Calculated properties

Al2TlIn2Sb5 (Imm2) by DFT-r2SCAN (remark: doubtful: the gap is so narrow that the bands may be inverted) -> direction-averaged hole mass m_h (harmonic mean) 0.261 mₑ
GeSi7C8 (P-4m2) by TASK -> direction-averaged hole mass m_h (harmonic mean) 1.103 mₑ